Computed values

Na2TaVSe4 [P-6m2, No. 187]; r²SCAN; absolute local spin moment on V including SOC: 1.71 μB
TlCrGeCl6 [P312, No. 149]; r2SCAN+U+rVV10; absolute local spin moment on Cr including SOC: 2.73 μB
TiMnCoSn [F-43m, No. 216]; r²SCAN; absolute local spin moment on Ti including SOC: 0.81 μB; absolute local spin moment on Mn including SOC: 3.41 μB; absolute local spin moment on Co including SOC: 1.63 μB; total spin moment M_spin with spin–orbit coupling (SOC): 3.97 μB per formula unit
AgReCl4 [P-1]; r2SCAN+rVV10; absolute local spin moment on Re including SOC: 0.60 μB
PbNpF6 [Fm-3m]; r2SCAN+U; absolute local spin moment on Np including SOC: 2.46 μB; total spin moment M_spin with spin–orbit coupling (SOC): 2.87 μB per formula unit
Rb2TlNpSe4 [P2/m, No. 10]; r2SCAN+rVV10; absolute local spin moment on Np including SOC: 3.22 μB
FeTe2O5 [Pna2_1, No. 33]; r2SCAN+U; absolute local spin moment on Fe including SOC: 3.48 μB
Tl2MnSb2S6 [C2/m, No. 12]; r2SCAN+rVV10; absolute local spin moment on Mn including SOC: 3.82 μB; total spin moment M_spin with spin–orbit coupling (SOC): 3.24 μB per formula unit
Rb3Tl3PuBr8 [R-3m, No. 166]; r2SCAN+rVV10; absolute local spin moment on Pu including SOC: 5.27 μB; total spin moment M_spin with spin–orbit coupling (SOC): 5.71 μB per formula unit
YbCr2Si2 [I4/mmm, No. 139]; r²SCAN; absolute local spin moment on Yb including SOC: 0.21 μB; absolute local spin moment on Cr including SOC: 2.94 μB; total spin moment M_spin with spin–orbit coupling (SOC): 0.22 μB per formula unit
Ce5Cm3N8 [R-3m, No. 166]; r²SCAN; absolute local spin moment on Ce including SOC: 0.53 μB; absolute local spin moment on curium including SOC: 6.33 μB
Li2NpO4 [Imma, No. 74]; r²SCAN; absolute local spin moment on Np including SOC: 0.84 μB
TiFe4Sn [F-43m]; r²SCAN; absolute local spin moment on Ti including SOC: 1.22 μB; absolute local spin moment on Fe including SOC: 2.55 μB; total spin moment M_spin with spin–orbit coupling (SOC): 8.15 μB per formula unit
HfCo5 [F-43m, No. 216]; r²SCAN; absolute local spin moment on Hf including SOC: 0.34 μB; total spin moment M_spin with spin–orbit coupling (SOC): 7.66 μB per formula unit
CsCuAm2S4 [Cmcm, No. 63]; r2SCAN+rVV10; absolute local spin moment on Cu including SOC: 0.14 μB; absolute local spin moment on Am including SOC: 5.71 μB; total spin moment M_spin with spin–orbit coupling (SOC): 11.70 μB per formula unit
CrTa2Te6 [P-1]; r2SCAN+rVV10; absolute local spin moment on Cr including SOC: 2.99 μB; total spin moment M_spin with spin–orbit coupling (SOC): 0.52 μB per formula unit
LaCu2PuO2Te2 [P4mm]; r²SCAN; absolute local spin moment on Pu including SOC: 4.20 μB
Nb6VSn [Pm-3, No. 200]; r²SCAN; absolute local spin moment on V including SOC: 1.22 μB; total spin moment M_spin with spin–orbit coupling (SOC): 0.73 μB per formula unit
Ce3Au6Sn5 [Pmmn, No. 59]; r²SCAN; absolute local spin moment on Ce including SOC: 1.01 μB; total spin moment M_spin with spin–orbit coupling (SOC): 1.14 μB per formula unit
AcMnOsGe2 [I-4m2, No. 119]; r²SCAN; absolute local spin moment on Mn including SOC: 3.35 μB; absolute local spin moment on Os including SOC: 0.16 μB; total spin moment M_spin with spin–orbit coupling (SOC): 2.84 μB per formula unit
CaPuO2(SeO3)2 [P-1]; r2SCAN+U; absolute local spin moment on Pu including SOC: 1.53 μB; total spin moment M_spin with spin–orbit coupling (SOC): 1.87 μB per formula unit
RbUWO6 [Imma]; r2SCAN+U; absolute local spin moment on U including SOC: 0.83 μB
TlGdCu2F8 [I422, No. 97]; r²SCAN; absolute local spin moment on Gd including SOC: 6.86 μB; absolute local spin moment on Cu including SOC: 0.76 μB; total spin moment M_spin with spin–orbit coupling (SOC): 8.97 μB per formula unit
K4AgNp3O12 [Im-3m]; r2SCAN+U; absolute local spin moment on Ag including SOC: 0.24 μB; absolute local spin moment on Np including SOC: 0.98 μB
CsRbEu2Sb2 [P4mm, No. 99]; r2SCAN+rVV10; absolute local spin moment on Eu including SOC: 6.89 μB; total spin moment M_spin with spin–orbit coupling (SOC): 13.96 μB per formula unit
Ac2NpO5 [C2/c, No. 15]; r2SCAN+U; absolute local spin moment on Np including SOC: 2.44 μB; total spin moment M_spin with spin–orbit coupling (SOC): 2.86 μB per formula unit
Rb2U2VSe6 [C2/m, No. 12]; r2SCAN+rVV10; absolute local spin moment on U including SOC: 1.97 μB; absolute local spin moment on V including SOC: 2.38 μB; total spin moment M_spin with spin–orbit coupling (SOC): 6.78 μB per formula unit
Am2Ti2O5S2 [I4/mmm, No. 139]; r²SCAN; absolute local spin moment on Am including SOC: 5.36 μB; total spin moment M_spin with spin–orbit coupling (SOC): 11.68 μB per formula unit
EuCm3V4O16 [C222, No. 21]; r²SCAN; absolute local spin moment on Eu including SOC: 5.99 μB; absolute local spin moment on curium including SOC: 6.22 μB; total spin moment M_spin with spin–orbit coupling (SOC): 12.85 μB per formula unit
Tl2MnZr2S6 [C2/m, No. 12]; r2SCAN+rVV10; absolute local spin moment on Mn including SOC: 4.32 μB
CrRhPt2 [I-4m2, No. 119]; r²SCAN; absolute local spin moment on Cr including SOC: 2.94 μB
KNaEuTaO5 [P4/nmm]; r²SCAN; absolute local spin moment on Eu including SOC: 6.00 μB